First-principles data

ordered TaTe1.5S0.5, free-standing 2D crystal by DFT (LDA) -> workfunction 5.17 eV
(110)-oriented CsCl-type HfCo surface, 11.1 Å thick by DFT-PBEsol -> workfunction 4.02 eV
(100)-oriented WRuO4 surface (#65), 6.8 Å thick by DFT (r2SCAN) -> workfunction 5.82 eV
(110)-oriented HfWCo surface (#69), 8.5 Å thick by DFT-PBEsol -> workfunction 4.33 eV